First-principles data

Within r2SCAN-L, Cd substituting for Sb in Hf2Ti2BiSb (I4mm) (1 in 5) is found to have a density of states N(E) averaged over approximately EF ± 0.4 eV of 0.727 states/eV per atom. Within BEEF-vdW, Ta2WMn (Pmma) is found to have a density of states N(E) averaged over approximately EF ± 0.4 eV of 0.584 states/eV per atom. Ga4Pt3IrLa2 (P-4m2) was studied in BEEF-vdW, where its density of states N(E) averaged over approximately EF ± 0.4 eV equals 0.590 states/eV per atom. Within r²SCAN, neutral antisite platinum on the magnesium sublattice in Pd3PtMg2 (Cmmm) (36 atoms/cell) is found to have a density of states N(E) averaged over approximately EF ± 0.4 eV of 0.523 states/eV per atom. Within v2-sregTM, S substituting for N (site 1 of 4) in TiNbW4N6 (Pmm2) (1 in 12) is found to have a density of states N(E) averaged over approximately EF ± 0.4 eV of 0.436 states/eV per atom. Within r²SCAN, substitutional indium in gold (Au) (Fm-3m) (site fraction 1/27) (remark: doubtful) is found to have a density of states N(E) averaged over approximately EF ± 0.4 eV of 0.320 states/eV per atom. Within r2SCAN+rVV10, a chromium dopant on a vanadium site in V2TiSi6 (C222) (site fraction 1/8) is found to have a density of states N(E) averaged over approximately EF ± 0.4 eV of 0.362 states/eV per atom. Within optPBE-vdW, neutral antisite nickel on the magnesium sublattice (14-fold site) in In2Ni2Mg3 (R-3m) (28 atoms/cell) is found to have a density of states N(E) averaged over approximately EF ± 0.4 eV of 0.402 states/eV per atom. Neutral antisite germanium on the silicon sublattice (next to 2 Ge, 4 Mo, 4 Ru and 4 Si) in Ru3Mo2Si3Ge2 (P2/m) (30 atoms/cell) was studied in LDA, where its density of states N(E) averaged over approximately EF ± 0.4 eV equals 0.621 states/eV per atom. An oxygen dopant on a carbon site (next to 3 Hf and 3 W) in TiWHf2C4 (R3m) (site fraction 1/16) was studied in HSE06, where its density of states N(E) averaged over approximately EF ± 0.4 eV equals 0.160 states/eV per atom. Within OFR2, SnGa2Cr12 (I4/m) is found to have a density of states N(E) averaged over approximately EF ± 0.4 eV of 0.668 states/eV per atom. Within r2SCAN+rVV10, HfBaP2 (C2/m) is found to have a density of states N(E) averaged over approximately EF ± 0.4 eV of 0.157 states/eV per atom. A neutral Fe vacancy in Fe3Ge (Pm-3n) (32-atom cell) was studied in r²SCAN, where its density of states N(E) averaged over approximately EF ± 0.4 eV equals 0.511 states/eV per atom, its spin polarisation near the Fermi level equals -40.14 %, its total spin moment ms of the cell equals 61.83 μB and its highest spin moment of any atom equals 2.963 μB. A neutral aluminum vacancy defect (11-fold site) in Al4CoIr2 (R-3m) (28 atoms/cell) was studied in HSE06, where its density of states N(E) averaged over approximately EF ± 0.4 eV equals 0.387 states/eV per atom. Within r²SCAN, Ca4PdAg (P4/mcc) is found to have a density of states N(E) averaged over approximately EF ± 0.4 eV of 0.633 states/eV per atom. Within SG4, Sr3MgCu3 (P21/m) is found to have a density of states N(E) averaged over approximately EF ± 0.4 eV of 0.593 states/eV per atom. Within r²SCAN, a hafnium dopant on a tantalum site (site 1 of 2) in SnTa4C2As (P-6m2) (site fraction 1/16) is found to have a density of states N(E) averaged over approximately EF ± 0.4 eV of 0.376 states/eV per atom. Within PBEsol, Sb substituting for As in LaPdAs (P63/mmc) (1 in 8) (remark: doubtful: the average over energy may be far from the value at the Fermi level itself, and can even change the other way) is found to have a density of states N(E) averaged over approximately EF ± 0.4 eV of 0.480 states/eV per atom. Within OFR2, Mg13Ag2 (P-1) is found to have a density of states N(E) averaged over approximately EF ± 0.4 eV of 0.356 states/eV per atom. Within HISS, a zinc dopant on a germanium site (next to 2 Ge and 8 Hf) in MoHf4Ge3 (C2/c) (site fraction 1/12) is found to have a density of states N(E) averaged over approximately EF ± 0.4 eV of 0.416 states/eV per atom. Ge substituting for In (next to 2 N) in In4N3As (Pmm2) (1 in 16) was studied in r²SCAN, where its density of states N(E) averaged over approximately EF ± 0.4 eV equals 0.077 states/eV per atom. Within HSE06, Zr8N2O3 (C2/m) is found to have a density of states N(E) averaged over approximately EF ± 0.4 eV of 0.286 states/eV per atom. Within BEEF-vdW, the neutral hafnium self-interstitial in ordered Sc7Hf0.5Ti0.5 (Amm2) (32 atoms/cell) is found to have a density of states N(E) averaged over approximately EF ± 0.4 eV of 1.493 states/eV per atom. A neutral nitrogen interstitial defect in BiAgPd6 (P4/mmm) (32 atoms/cell) was studied in PBEsol (remark: doubtful: the average over energy may be far from the value at the Fermi level itself, and can even change the other way), where its density of states N(E) averaged over approximately EF ± 0.4 eV equals 0.671 states/eV per atom.